Calculated properties

NaBrF4 in I4/mcm
functional: HSE06 hybrid DFT
computed band gap Eg: 4.85 eV

CaMoO₃F₂ in #9
functional: HSE06 hybrid DFT
computed band gap Eg: 4.24 eV